Relaxed structures from a DFT study of these cases:
- N on Si's site with added H near the interface of Si2N2O on Si(001)
- N on Si's site near the interface of Si2N2O on Si(001)

They can include metastable forms and reference structures, such as a clean host or a free molecule. Learned potentials proposed many of the starting structures, and made any amorphous part.

A periodic cell (H9N51O25Si160, charge -1, net moment 1 μB), relaxed in r2SCAN:
245
Lattice="11.5491 0 0 0 11.5491 0 -0.0578 0.2343 28.0609" pbc="T T T"
O 7.355 7.478 0.099
N 11.321 0.235 0.168
N 3.494 3.331 0.362
Si 9.491 3.912 0.719
Si 6.532 11.483 0.668
Si 1.377 0.332 0.892
Si 5.095 3.695 0.923
Si 5.89 7.627 0.863
Si 1.362 7.764 0.912
Si 9.695 0.093 0.984
Si 10.474 7.797 0.997
Si 2.067 4.018 1.144
Si 1.888 9.8 2.048
Si 5.807 1.8 2.103
Si 9.617 5.858 2.085
Si 5.955 9.638 2.095
Si 9.52 2.054 2.249
Si 5.58 5.702 2.183
Si 9.749 9.664 2.251
Si 1.667 2.076 2.415
Si 1.918 5.972 2.369
Si 7.635 5.791 3.447
Si 3.892 9.736 3.384
Si 3.802 1.896 3.487
Si 7.617 1.968 3.589
Si 11.469 5.75 3.6
Si 7.776 9.599 3.569
Si 0.079 9.723 3.627
Si 11.353 2.017 3.744
Si 3.823 5.907 3.693
Si 3.828 3.857 4.873
Si 7.66 3.912 4.898
Si 7.666 7.679 4.909
Si 11.518 7.731 4.926
Si 3.86 7.869 4.922
Si 3.821 11.572 4.89
Si 7.688 11.559 4.912
Si 11.499 0.051 5.022
Si 11.469 3.92 5.052
Si 1.921 3.859 6.274
Si 5.736 3.903 6.258
Si 9.531 3.897 6.338
Si 1.915 7.745 6.275
Si 9.578 7.699 6.3
Si 5.762 7.764 6.31
Si 1.917 11.588 6.302
Si 5.75 11.579 6.264
Si 9.562 11.563 6.343
Si 5.752 1.975 7.623
Si 1.929 5.786 7.62
Si 1.917 1.963 7.66
Si 9.564 1.963 7.679
Si 5.723 5.799 7.655
Si 9.546 5.787 7.705
Si 9.562 9.626 7.674
Si 1.89 9.657 7.656
Si 5.757 9.686 7.669
Si 3.839 1.981 9.01
Si 7.643 1.96 9.038
Si 11.519 1.966 9
Si -0.017 5.763 8.968
Si 3.812 5.76 9.031
Si 11.512 9.647 9.008
Si 3.821 9.665 9.021
Si 7.617 5.738 9.077
Si 7.657 9.658 9.056
Si -0.005 7.679 10.311
Si 3.824 7.702 10.336
Si 11.511 3.874 10.389
Si 7.64 7.695 10.362
Si 3.846 11.619 10.365
Si 7.67 11.604 10.403
Si 11.527 11.595 10.351
Si 7.577 3.802 10.514
Si 3.808 3.852 10.452
Si 9.613 7.688 11.639
Si 1.909 0.125 11.701
Si 5.724 7.613 11.712
Si 1.905 7.721 11.685
Si 9.622 11.627 11.731
Si 1.858 3.863 11.803
Si 9.593 3.851 11.777
Si 5.746 11.58 11.758
Si 5.632 3.674 11.956
Si 9.634 9.623 12.943
Si 1.916 9.707 12.94
Si 5.707 9.572 12.956
Si 5.725 5.707 13.136
Si 1.901 5.839 13.11
Si 9.57 5.824 13.071
Si 1.878 1.96 13.187
Si 9.679 1.953 13.197
Si 5.591 1.692 13.469
Si 7.677 9.501 14.197
Si 3.792 9.632 14.308
Si 0.013 9.826 14.269
Si 11.49 5.987 14.406
Si 7.737 1.882 14.53
Si 7.67 5.731 14.479
Si 3.822 5.788 14.515
N 4.419 1.284 14.611
Si 0.02 2.04 14.693
Si 7.736 11.32 15.598
Si 4.027 11.53 15.64
H 3.206 2.897 15.73
Si 7.61 7.715 15.732
Si 3.787 7.788 15.715
Si -0.008 8.012 15.67
Si 7.824 3.841 15.907
Si 0.037 4.197 15.876
Si 11.504 11.5 15.935
Si 3.747 4.179 16.246
Si 9.569 8.206 16.911
Si 5.9 10.676 16.873
Si 1.878 7.938 17.08
Si 5.667 8.182 17.054
Si 5.888 3.669 17.229
Si 9.432 11.103 17.166
Si 1.971 11.216 17.154
Si 9.748 4.407 17.331
Si 1.799 4.769 17.397
N 1.997 9.539 17.942
O 9.317 0.995 18.001
N 1.66 6.411 18.071
N 9.131 9.579 18.058
N 6.085 2.199 18.271
H 10.103 3.344 18.298
O 5.333 7.278 18.432
N 1.999 0.734 18.55
O 1.504 3.588 18.534
Si 9.776 6.583 18.483
N 6.32 4.701 18.627
Si 6.179 0.494 18.699
N 8.265 7.163 19.109
Si 1.76 2.257 19.404
Si 5.521 5.992 19.419
Si 8.871 1.463 19.475
Si 6.652 3.272 19.504
Si 8.309 8.862 19.473
Si 1.679 9.525 19.641
N 4.873 11.235 19.592
Si 3.343 0.393 19.689
Si 1.105 6.627 19.712
N 11.004 7.075 19.683
N 7.517 0.488 19.869
H 7.926 6.691 19.941
O 6.825 9.399 19.935
N 3.395 2.093 19.981
N 8.255 3.022 19.959
N 4.121 5.168 20.004
O 0.09 9.691 19.975
N 2.106 7.981 20.342
O 10.14 1.186 20.448
N 2.515 10.699 20.589
Si 4.136 3.452 20.674
Si 10.853 8.46 20.711
Si 5.521 10.038 20.735
N 1.345 5.366 20.795
O 6.277 6.495 20.836
N 0.824 2.521 20.934
O 5.729 3.154 20.856
N 9.234 8.837 20.941
Si 3.007 5.512 21.242
N 4.734 8.622 21.43
Si 7.502 0.363 21.583
Si 10.863 2.095 21.584
Si 8.445 3.287 21.668
O 10.056 3.521 21.779
Si 1.347 3.94 21.778
Si 3.079 8.174 21.803
N 3.063 3.919 21.881
N 6.033 11.163 21.982
H 7.71 4.467 22.104
Si 5.911 7.479 22.102
O -0.016 8.27 22.184
Si 2.423 10.823 22.264
N 8.716 11.008 22.345
N 8.042 1.8 22.487
N 3.057 6.625 22.517
Si 8.684 9.324 22.48
O 3.614 0.222 22.715
N 7.171 8.5 22.748
O 1.074 11.451 22.845
N 2.602 9.306 22.983
Si 5.137 0.351 23.209
N 10.755 1.455 23.215
Si 9.139 0.748 23.408
N 5.176 2.062 23.389
H 6.053 2.564 23.411
N 0.811 4.289 23.436
N 5.381 6.41 23.464
H 6.791 8.833 23.636
Si 11.101 8.108 23.738
Si 0.811 1.113 23.891
O 7.945 6.077 23.856
N 10.537 6.525 23.923
N 9.728 9.146 23.919
N 2.202 2.148 23.961
Si 3.774 6.002 23.987
Si 3.876 2.63 24.301
N 3.498 4.34 24.446
Si 11.32 5.128 24.42
Si 6.525 5.984 24.607
Si 2.199 9.393 24.637
Si 1.892 3.701 24.667
Si 9.212 5.969 24.809
N 0.884 8.245 24.838
N 5.402 11.373 24.805
N 8.519 11.59 24.905
N 9.873 4.378 25.01
H 1.782 10.725 24.958
H 5.218 10.424 25.105
O 6.547 4.485 25.226
Si 9.201 10.057 25.28
N 3.206 6.809 25.408
O 0.56 0.742 25.454
O 3.457 9.32 25.739
O 6.437 7.129 25.771
N 0.664 5.561 25.877
Si 1.509 7.01 25.872
N 4.121 2.087 25.97
Si 5.41 0.983 26.066
N 6.854 1.967 26.147
O 8.073 9.214 26.115
O 8.921 6.71 26.228
N 9.786 1.76 26.327
N 1.629 3.263 26.334
O 10.411 10.509 26.28
Si 8.251 0.997 26.37
Si 9.756 3.457 26.438
Si 10.972 0.498 26.544
Si 6.868 3.635 26.597
Si 7.701 7.723 26.602
Si 3.548 7.965 26.649
Si 2.932 2.441 27.142
Si 0.792 4.44 27.258
N 8.363 3.902 27.359
N 1.986 7.692 27.392
O 5.442 11.656 27.45
O 5.77 4.238 27.578
H 10.02 8.175 27.644
N 10.782 4 27.691
O 4.716 8.03 27.729
O 2.393 1.018 27.78
N 8.135 0.29 28.001

A periodic cell (H9N51O25Si160), relaxed in r2SCAN:
245
Lattice="11.5491 0 0 0 11.5491 0 -0.0578 0.2343 28.0609" pbc="T T T"
O 7.353 7.483 0.103
N 11.32 0.23 0.168
N 3.493 3.326 0.368
Si 9.488 3.907 0.717
Si 6.533 11.478 0.667
Si 1.375 0.328 0.891
Si 5.095 3.691 0.925
Si 5.888 7.625 0.866
Si 1.361 7.761 0.915
Si 9.694 0.089 0.981
Si 10.475 7.793 0.998
Si 2.066 4.014 1.145
Si 1.89 9.797 2.049
Si 5.811 1.796 2.105
Si 9.62 5.854 2.085
Si 5.962 9.633 2.104
Si 9.522 2.049 2.247
Si 5.585 5.699 2.188
Si 9.752 9.661 2.251
Si 1.667 2.072 2.416
Si 1.919 5.969 2.371
Si 3.895 9.731 3.386
Si 3.805 1.89 3.485
Si 7.644 5.786 3.452
Si 7.623 1.961 3.591
Si 11.47 5.747 3.602
Si 7.788 9.589 3.578
Si 0.082 9.719 3.627
Si 11.353 2.012 3.744
Si 3.826 5.903 3.694
Si 3.833 3.851 4.871
Si 7.671 3.904 4.9
Si 7.69 7.668 4.924
Si 11.523 7.728 4.929
Si 3.866 7.864 4.926
Si 3.827 11.567 4.89
Si 7.7 11.552 4.917
Si 11.504 0.047 5.021
Si 11.472 3.914 5.052
Si 1.925 3.854 6.272
Si 5.743 3.897 6.252
Si 9.54 3.891 6.345
Si 1.916 7.739 6.276
Si 9.604 7.69 6.333
Si 5.775 7.756 6.305
Si 1.921 11.582 6.299
Si 5.758 11.572 6.26
Si 9.575 11.557 6.353
Si 5.763 1.97 7.614
Si 1.933 5.778 7.62
Si 5.741 5.793 7.648
Si 1.919 1.957 7.656
Si 9.581 1.959 7.689
Si 9.585 5.763 7.735
Si 9.578 9.631 7.701
Si 1.89 9.652 7.652
Si 5.771 9.678 7.661
Si -0.013 1.96 9.017
Si 3.848 1.973 8.993
Si 7.65 1.964 9.034
Si 0.025 5.72 9.023
Si 3.822 5.766 9.012
Si -0.016 9.642 9.036
Si 3.829 9.641 8.996
Si 7.636 5.752 9.071
Si 7.657 9.664 9.068
Si 0.001 7.662 10.326
Si 3.824 7.695 10.332
Si 3.839 11.596 10.323
Si 3.819 3.855 10.416
Si 7.645 7.7 10.37
Si -0.016 11.603 10.379
Si 7.673 11.62 10.413
Si 0.03 3.817 10.476
Si 7.632 3.817 10.492
Si 9.614 7.683 11.648
Si 5.719 7.62 11.708
Si 1.912 7.664 11.688
Si 1.943 11.618 11.704
Si 5.714 11.559 11.734
Si 9.617 11.628 11.748
Si 9.616 3.85 11.803
Si 1.975 3.795 11.901
Si 5.659 3.77 11.877
Si 9.624 9.619 12.949
Si 1.891 9.651 12.925
Si 5.702 9.577 12.962
Si 9.577 5.83 13.089
Si 9.668 1.95 13.214
Si 5.718 5.743 13.162
Si 1.949 5.811 13.153
Si 2.121 1.813 13.313
Si 5.531 1.798 13.272
Si 7.665 9.514 14.203
N 3.837 1.498 14.283
Si 3.767 9.646 14.279
Si 0.001 9.804 14.274
Si 11.506 5.965 14.406
Si 7.667 5.756 14.489
Si 7.653 1.911 14.551
Si 3.847 5.791 14.587
Si 0.085 2.018 14.724
H 3.81 2.337 14.946
Si 7.674 11.349 15.586
Si 3.792 11.516 15.641
Si 7.586 7.744 15.749
Si 3.768 7.821 15.72
Si -0.02 7.991 15.675
Si 7.781 3.878 15.927
Si 0.055 4.186 15.887
Si 11.432 11.48 15.937
Si 3.772 4.091 16.204
Si 5.805 10.787 16.826
Si 9.553 8.217 16.911
Si 1.859 7.921 17.088
Si 5.625 8.222 17.06
Si 9.366 11.119 17.172
Si 1.834 11.188 17.21
Si 5.846 3.756 17.253
Si 9.744 4.403 17.315
Si 1.843 4.728 17.37
O 9.292 1.015 17.992
N 1.953 9.531 17.953
N 1.672 6.389 18.056
N 9.1 9.592 18.05
N 6.067 2.258 18.279
H 10.081 3.348 18.294
O 5.312 7.325 18.441
O 1.495 3.589 18.534
Si 9.765 6.585 18.475
N 1.961 0.727 18.56
Si 6.137 0.559 18.704
N 6.335 4.755 18.653
N 8.255 7.165 19.099
Si 1.742 2.264 19.411
Si 5.503 6.029 19.43
Si 8.851 1.486 19.473
Si 6.65 3.316 19.515
Si 8.291 8.862 19.476
N 4.854 11.246 19.582
Si 3.32 0.391 19.696
Si 1.104 6.61 19.7
N 11.001 7.07 19.663
Si 1.66 9.513 19.663
N 7.492 0.509 19.852
H 7.912 6.687 19.926
O 6.808 9.414 19.912
N 3.38 2.094 19.969
N 8.25 3.043 19.965
N 4.109 5.182 20.004
O 0.071 9.683 19.985
N 2.099 7.971 20.34
O 10.125 1.196 20.435
N 2.5 10.694 20.593
Si 4.125 3.455 20.668
Si 10.838 8.443 20.712
Si 5.508 10.047 20.73
N 1.333 5.363 20.796
O 6.267 6.524 20.84
N 0.812 2.519 20.934
O 5.717 3.169 20.858
N 9.219 8.824 20.94
Si 2.995 5.512 21.246
N 4.721 8.633 21.431
Si 7.491 0.37 21.573
Si 10.849 2.094 21.583
Si 8.44 3.296 21.678
O 10.051 3.524 21.784
Si 1.336 3.938 21.782
Si 3.07 8.171 21.807
N 3.053 3.916 21.876
N 6.023 11.171 21.97
H 7.704 4.474 22.117
Si 5.899 7.494 22.115
O -0.028 8.248 22.18
Si 2.414 10.82 22.272
N 8.708 11.01 22.328
N 8.035 1.802 22.48
N 3.049 6.623 22.52
Si 8.676 9.327 22.48
O 3.608 0.22 22.708
N 7.157 8.519 22.753
O 1.066 11.451 22.846
N 2.588 9.302 22.986
Si 5.13 0.352 23.207
N 10.746 1.451 23.21
Si 9.13 0.745 23.402
N 5.169 2.062 23.386
H 6.045 2.566 23.408
N 0.803 4.287 23.437
N 5.373 6.418 23.469
H 6.77 8.877 23.627
Si 11.094 8.103 23.74
Si 0.804 1.114 23.89
O 7.936 6.086 23.86
N 10.528 6.523 23.929
N 9.725 9.15 23.912
N 2.196 2.148 23.96
Si 3.767 6.002 23.991
Si 3.87 2.629 24.301
N 3.493 4.339 24.444
Si 11.311 5.125 24.422
Si 6.518 5.989 24.612
Si 2.19 9.39 24.643
Si 1.886 3.701 24.669
Si 9.202 5.967 24.814
N 0.876 8.241 24.841
N 5.396 11.37 24.802
N 8.513 11.587 24.899
N 9.864 4.375 25.011
H 1.775 10.724 24.961
H 5.203 10.423 25.102
O 6.543 4.487 25.227
Si 9.197 10.056 25.277
N 3.199 6.806 25.412
O 0.556 0.744 25.453
O 3.45 9.318 25.742
O 6.427 7.13 25.78
N 0.659 5.555 25.878
Si 1.502 7.006 25.874
N 4.118 2.085 25.969
Si 5.407 0.979 26.065
N 6.851 1.964 26.145
O 8.072 9.211 26.113
O 8.912 6.705 26.235
N 9.782 1.756 26.327
N 1.628 3.26 26.336
O 10.407 10.508 26.277
Si 8.247 0.993 26.366
Si 9.75 3.452 26.439
Si 10.968 0.495 26.542
Si 6.864 3.633 26.596
Si 7.696 7.723 26.604
Si 3.543 7.963 26.653
Si 2.93 2.438 27.143
Si 0.788 4.435 27.259
N 8.359 3.897 27.363
N 1.98 7.689 27.395
O 5.441 11.653 27.451
O 5.768 4.234 27.581
H 10.02 8.17 27.645
N 10.778 3.994 27.692
O 4.707 8.029 27.738
O 2.393 1.014 27.782
N 8.134 0.285 28

A periodic cell (H9N51O25Si160, charge +1, net moment 1 μB), relaxed in r2SCAN:
245
Lattice="11.5491 0 0 0 11.5491 0 -0.0578 0.2343 28.0609" pbc="T T T"
O 7.353 7.476 0.105
N 11.319 0.231 0.171
N 3.492 3.325 0.369
Si 9.486 3.908 0.715
Si 6.534 11.476 0.668
Si 1.375 0.327 0.892
Si 5.094 3.691 0.924
Si 5.889 7.622 0.867
Si 1.36 7.76 0.914
Si 9.694 0.089 0.983
Si 10.474 7.793 0.995
Si 2.065 4.015 1.146
Si 1.891 9.795 2.047
Si 5.81 1.795 2.102
Si 9.619 5.855 2.083
Si 5.962 9.63 2.103
Si 9.521 2.05 2.245
Si 5.585 5.697 2.188
Si 9.752 9.659 2.25
Si 1.667 2.072 2.414
Si 1.919 5.97 2.371
Si 7.644 5.786 3.45
Si 3.895 9.73 3.382
Si 3.805 1.89 3.481
Si 7.622 1.961 3.588
Si 11.468 5.747 3.6
Si 7.788 9.588 3.575
Si 0.082 9.718 3.624
Si 11.352 2.013 3.74
Si 3.825 5.902 3.693
Si 3.833 3.85 4.866
Si 7.671 3.904 4.896
Si 7.691 7.667 4.922
Si 11.522 7.728 4.926
Si 3.866 7.865 4.922
Si 3.827 11.567 4.884
Si 7.7 11.552 4.911
Si 11.504 0.047 5.016
Si 11.473 3.914 5.048
Si 5.744 3.897 6.246
Si 1.926 3.854 6.265
Si 9.54 3.89 6.339
Si 1.916 7.74 6.271
Si 9.604 7.692 6.33
Si 5.776 7.757 6.301
Si 1.922 11.583 6.292
Si 5.758 11.572 6.253
Si 9.575 11.558 6.345
Si 1.92 1.957 7.648
Si 5.764 1.97 7.606
Si 1.933 5.778 7.612
Si 5.742 5.793 7.64
Si 1.89 9.653 7.645
Si 9.581 1.957 7.681
Si 9.586 5.762 7.727
Si 9.579 9.635 7.695
Si 5.772 9.679 7.655
Si -0.012 1.958 9.007
Si 3.848 1.972 8.983
Si 7.651 1.963 9.025
Si 0.026 5.721 9.013
Si 3.823 5.767 9.001
Si -0.015 9.645 9.029
Si 3.83 9.642 8.988
Si 7.637 5.753 9.062
Si 7.658 9.669 9.062
Si -0.003 7.664 10.314
Si 3.825 7.695 10.321
Si 3.841 11.597 10.315
Si 3.821 3.855 10.403
Si 7.651 7.703 10.357
Si -0.015 11.606 10.375
Si 7.674 11.624 10.41
Si 0.027 3.815 10.462
Si 7.638 3.815 10.479
Si 9.616 7.685 11.64
Si 5.725 7.628 11.688
Si 1.91 7.673 11.67
Si 1.949 11.613 11.699
Si 5.712 11.555 11.73
Si 9.62 11.627 11.743
Si 9.618 3.853 11.794
Si 1.975 3.795 11.883
Si 5.662 3.772 11.859
Si 1.887 9.649 12.924
Si 9.626 9.619 12.943
Si 5.711 9.573 12.959
Si 5.743 5.746 13.132
Si 1.913 5.815 13.124
Si 9.576 5.831 13.079
Si 9.674 1.952 13.201
Si 2.112 1.816 13.305
Si 5.551 1.805 13.263
Si 7.67 9.512 14.201
N 3.841 1.521 14.315
Si 3.77 9.638 14.266
Si -0.002 9.807 14.271
Si 11.495 5.974 14.408
Si 7.664 1.902 14.546
Si 3.841 5.834 14.502
Si 7.671 5.762 14.485
Si 0.084 2.01 14.725
H 3.839 2.346 14.949
Si 7.678 11.342 15.587
Si 7.589 7.745 15.749
Si 3.759 7.826 15.737
Si -0.031 7.998 15.674
Si 3.794 11.496 15.655
Si 7.812 3.876 15.91
Si 0.042 4.186 15.877
Si 11.425 11.476 15.941
Si 3.829 4.343 16.305
Si 5.815 10.78 16.833
Si 9.55 8.216 16.922
Si 1.837 7.928 17.093
Si 5.631 8.214 17.064
Si 9.363 11.117 17.18
Si 1.819 11.186 17.222
Si 5.917 3.722 17.27
Si 9.749 4.405 17.332
Si 1.78 4.753 17.398
O 9.287 1.014 17.996
N 1.946 9.531 17.956
N 1.642 6.398 18.066
N 9.094 9.59 18.053
N 6.075 2.244 18.282
H 10.089 3.335 18.293
O 5.312 7.303 18.431
O 1.501 3.575 18.52
Si 9.764 6.59 18.491
N 1.958 0.727 18.562
Si 6.144 0.54 18.718
N 6.34 4.74 18.656
N 8.249 7.164 19.103
Si 1.738 2.258 19.424
Si 5.506 6.02 19.439
Si 8.856 1.478 19.483
Si 6.653 3.301 19.534
Si 8.286 8.862 19.485
N 4.853 11.241 19.586
Si 3.319 0.387 19.704
Si 1.093 6.617 19.724
N 10.992 7.071 19.68
Si 1.653 9.513 19.672
N 7.495 0.503 19.86
H 7.91 6.69 19.936
O 6.8 9.412 19.906
N 3.381 2.091 19.964
N 8.253 3.037 19.97
N 4.11 5.172 19.998
O 0.063 9.681 19.98
N 2.094 7.971 20.344
O 10.133 1.189 20.436
N 2.495 10.693 20.595
Si 4.123 3.447 20.676
Si 10.83 8.451 20.724
Si 5.507 10.041 20.742
N 1.335 5.354 20.793
O 6.268 6.518 20.842
N 0.813 2.518 20.935
O 5.715 3.159 20.865
N 9.21 8.826 20.946
Si 2.997 5.507 21.246
N 4.719 8.625 21.429
Si 7.492 0.366 21.586
Si 10.851 2.087 21.591
Si 8.445 3.294 21.688
O 10.056 3.52 21.781
Si 1.335 3.934 21.792
Si 3.07 8.169 21.815
N 3.053 3.913 21.877
N 6.022 11.169 21.974
H 7.707 4.474 22.117
Si 5.897 7.487 22.122
O -0.029 8.26 22.186
Si 2.413 10.82 22.278
N 8.71 11.008 22.335
N 8.038 1.8 22.484
N 3.049 6.618 22.518
Si 8.672 9.326 22.492
O 3.609 0.226 22.692
N 7.151 8.519 22.754
O 1.065 11.451 22.847
N 2.593 9.303 22.99
Si 5.126 0.354 23.211
N 10.747 1.448 23.215
Si 9.132 0.742 23.412
N 5.166 2.065 23.385
H 6.046 2.56 23.44
N 0.801 4.285 23.438
N 5.372 6.413 23.469
H 6.766 8.868 23.634
Si 11.092 8.104 23.748
Si 0.806 1.112 23.898
O 7.935 6.085 23.857
N 10.528 6.523 23.926
N 9.72 9.148 23.919
N 2.194 2.149 23.96
Si 3.766 5.999 23.996
Si 3.869 2.628 24.308
N 3.49 4.338 24.444
Si 11.309 5.125 24.422
Si 6.518 5.985 24.614
Si 2.191 9.391 24.65
Si 1.884 3.702 24.676
Si 9.201 5.966 24.811
N 0.876 8.243 24.843
N 5.388 11.37 24.803
N 8.509 11.585 24.903
N 9.862 4.375 25.008
H 1.781 10.728 24.959
H 5.205 10.421 25.102
O 6.542 4.482 25.224
Si 9.193 10.054 25.286
N 3.199 6.809 25.41
O 0.557 0.74 25.458
O 3.449 9.318 25.748
O 6.426 7.127 25.779
N 0.664 5.55 25.873
Si 1.502 7.005 25.875
N 4.117 2.084 25.972
Si 5.405 0.977 26.07
N 6.848 1.962 26.146
O 8.067 9.21 26.117
O 8.912 6.705 26.231
N 9.781 1.755 26.326
N 1.627 3.256 26.34
O 10.405 10.507 26.281
Si 8.246 0.994 26.371
Si 9.749 3.452 26.437
Si 10.967 0.495 26.546
Si 6.862 3.632 26.597
Si 7.694 7.719 26.605
Si 3.543 7.961 26.656
Si 2.929 2.435 27.147
Si 0.788 4.434 27.26
N 8.357 3.896 27.361
N 1.98 7.685 27.396
O 5.441 11.648 27.453
O 5.765 4.237 27.579
H 10.018 8.169 27.643
N 10.776 3.997 27.69
O 4.708 8.025 27.74
O 2.394 1.012 27.785
N 8.134 0.286 28.002

A periodic cell (H9N51O25Si160, charge +1, net moment 1 μB), relaxed in r2SCAN:
245
Lattice="11.5491 0 0 0 11.5491 0 -0.0578 0.2343 28.0609" pbc="T T T"
O 7.351 7.471 0.101
N 11.325 0.233 0.171
N 3.501 3.337 0.362
Si 9.488 3.921 0.721
Si 6.539 11.488 0.676
Si 1.381 0.338 0.893
Si 5.101 3.706 0.925
Si 5.893 7.631 0.87
Si 1.366 7.772 0.908
Si 9.7 0.106 0.986
Si 10.478 7.817 0.992
Si 2.076 4.032 1.139
Si 1.904 9.815 2.036
Si 5.821 1.819 2.107
Si 9.626 5.882 2.083
Si 5.969 9.649 2.101
Si 5.593 5.717 2.198
Si 9.53 2.074 2.25
Si 9.764 9.685 2.254
Si 1.676 2.096 2.409
Si 1.928 5.991 2.367
Si 3.905 9.772 3.375
Si 3.813 1.933 3.481
Si 7.657 5.835 3.459
Si 7.632 2.008 3.592
Si 11.48 5.791 3.6
Si 7.795 9.635 3.573
Si 0.102 9.763 3.614
Si 11.366 2.058 3.739
Si 3.832 5.945 3.694
Si 3.839 0.063 4.88
Si 7.712 0.052 4.911
Si 3.844 3.897 4.867
Si 7.688 3.955 4.902
Si 7.702 7.731 4.928
Si 0.001 7.784 4.918
Si 3.876 7.917 4.916
Si 11.528 0.093 5.008
Si 11.492 3.962 5.046
Si 5.768 0.085 6.25
Si 5.756 3.962 6.245
Si 1.94 0.094 6.293
Si 9.597 0.073 6.331
Si 1.942 3.915 6.271
Si 9.564 3.957 6.34
Si 1.937 7.811 6.276
Si 5.779 7.832 6.301
Si 9.633 7.785 6.312
Si 5.776 2.034 7.6
Si 1.955 5.849 7.608
Si 5.748 5.868 7.631
Si 1.939 2.018 7.651
Si 9.619 2.016 7.671
Si 9.621 5.863 7.689
Si 1.917 9.729 7.66
Si 9.628 9.724 7.703
Si 5.775 9.757 7.665
Si 0.014 2.029 9.02
Si 7.677 2.028 8.995
Si 3.866 2.052 8.989
Si 0.038 5.836 8.99
Si 3.837 5.855 9.008
Si 7.674 5.871 9.005
Si 7.685 9.733 9.033
Si 3.842 9.752 9.027
Si 0.029 9.763 9.064
Si 0.025 7.768 10.316
Si 3.837 7.79 10.33
Si 7.672 7.788 10.349
Si 7.74 0.136 10.374
Si 3.845 0.17 10.375
Si 0.029 3.932 10.409
Si 3.819 3.937 10.4
Si 7.72 3.929 10.375
Si 0.09 0.172 10.454
Si 9.636 7.746 11.629
Si 9.661 0.118 11.735
Si 5.759 3.956 11.733
Si 5.745 7.736 11.686
Si 1.927 7.854 11.686
Si 5.77 11.623 11.714
Si 9.638 3.914 11.763
Si 1.922 3.994 11.838
Si 2.033 0.331 11.885
Si 9.658 9.664 12.949
Si 6.09 2.013 12.967
Si 5.736 9.661 12.993
Si 1.932 9.822 12.972
Si 5.766 5.846 13.114
Si 9.589 5.877 13.053
Si 1.919 5.978 13.099
Si 9.696 1.994 13.164
Si 1.997 2.266 13.476
Si 7.704 9.518 14.204
Si 3.803 9.663 14.329
Si 0.022 9.846 14.293
Si 11.495 6.011 14.391
Si 3.844 5.84 14.472
Si 7.693 5.764 14.461
Si 7.777 1.923 14.58
Si 11.516 2.081 14.731
N 3.278 2.607 14.71
H 3.568 1.708 15.132
Si 7.677 11.328 15.598
Si 7.628 7.722 15.735
Si 3.787 7.79 15.745
Si -0.014 8.008 15.67
Si 7.78 3.893 15.923
Si 3.655 3.951 15.871
Si 11.493 4.217 15.867
Si 11.45 11.509 15.95
Si 3.854 11.184 16.063
Si 9.572 8.215 16.924
Si 5.929 10.591 16.957
Si 1.842 7.848 17.099
Si 5.681 8.117 17.07
Si 5.798 3.564 17.161
Si 9.379 11.112 17.18
Si 9.693 4.421 17.346
Si 1.768 4.636 17.312
Si 1.801 11.067 17.296
O 9.258 1.006 17.992
N 1.672 6.291 18.036
N 1.86 9.413 18.005
N 9.102 9.584 18.058
N 6.048 2.127 18.227
H 10.072 3.336 18.275
O 5.307 7.227 18.427
O 1.49 3.481 18.468
N 6.195 4.63 18.55
Si 9.756 6.575 18.484
N 1.91 0.636 18.615
Si 6.143 0.447 18.742
N 8.238 7.153 19.082
Si 1.706 2.191 19.419
Si 5.461 5.929 19.411
Si 8.823 1.454 19.48
Si 6.595 3.226 19.456
Si 8.288 8.843 19.49
N 4.835 11.182 19.607
Si 3.297 0.323 19.725
Si 1.098 6.538 19.697
N 11.003 7.03 19.662
Si 1.632 9.432 19.713
N 7.483 0.463 19.879
N 8.199 3.014 19.934
H 7.866 6.671 19.897
O 6.801 9.372 19.934
N 3.35 2.032 19.964
N 4.07 5.114 20.003
O 0.054 9.644 20.043
O 10.101 1.164 20.43
N 2.087 7.89 20.356
N 2.502 10.609 20.617
Si 4.09 3.391 20.668
Si 10.83 8.389 20.74
O 5.686 3.094 20.812
N 1.316 5.291 20.791
O 6.252 6.427 20.809
Si 5.494 9.983 20.761
N 0.784 2.475 20.931
N 9.211 8.774 20.952
Si 2.973 5.452 21.26
N 4.715 8.554 21.427
Si 7.473 0.32 21.596
Si 10.818 2.062 21.583
Si 8.394 3.26 21.661
O 10.008 3.488 21.759
Si 1.318 3.879 21.794
Si 3.063 8.109 21.823
N 3.035 3.854 21.885
N 6.006 11.116 21.991
H 7.654 4.431 22.106
Si 5.899 7.413 22.094
O -0.033 8.194 22.201
Si 2.404 10.764 22.292
N 8.694 10.965 22.344
N 8.017 1.762 22.474
N 3.032 6.561 22.531
Si 8.665 9.281 22.494
N 7.15 8.452 22.735
O 3.593 11.727 22.716
O 1.052 11.405 22.848
N 2.592 9.247 23
Si 5.113 0.316 23.221
N 10.732 1.42 23.205
Si 9.119 0.713 23.407
N 5.151 2.03 23.374
H 6.033 2.522 23.433
N 0.783 4.241 23.439
N 5.37 6.361 23.458
H 6.754 8.781 23.618
Si 11.088 8.075 23.763
Si 0.793 1.076 23.887
O 7.937 6.052 23.863
N 10.523 6.497 23.942
N 9.716 9.12 23.926
N 2.182 2.112 23.963
Si 3.764 5.959 24.001
Si 3.857 2.597 24.301
N 3.476 4.303 24.446
Si 11.304 5.096 24.426
Si 6.516 5.957 24.61
Si 1.871 3.665 24.676
Si 2.193 9.358 24.657
Si 9.198 5.941 24.825
N 5.391 11.352 24.818
N 0.87 8.221 24.859
N 8.508 11.571 24.907
N 9.86 4.351 25.02
H 1.794 10.702 24.951
H 5.224 10.402 25.124
O 6.539 4.458 25.227
Si 9.187 10.037 25.288
O 0.546 0.704 25.448
N 3.205 6.782 25.414
O 6.42 7.107 25.77
O 3.454 9.294 25.751
N 0.668 5.527 25.87
Si 1.506 6.981 25.879
N 4.118 2.072 25.971
Si 5.405 0.968 26.076
O 8.053 9.195 26.111
N 6.849 1.953 26.152
O 8.905 6.689 26.239
N 9.783 1.741 26.331
N 1.619 3.231 26.345
O 10.391 10.49 26.296
Si 8.247 0.984 26.372
Si 10.965 0.476 26.547
Si 9.752 3.435 26.451
Si 6.865 3.622 26.604
Si 7.684 7.704 26.6
Si 3.55 7.938 26.658
Si 2.937 2.434 27.148
Si 0.789 4.421 27.26
N 8.359 3.885 27.372
N 1.986 7.665 27.397
O 5.441 11.652 27.466
O 5.777 4.249 27.583
H 10.014 8.189 27.643
N 10.779 3.991 27.7
O 4.71 8.018 27.745
O 2.409 1.012 27.794
N 8.138 0.29 28.011
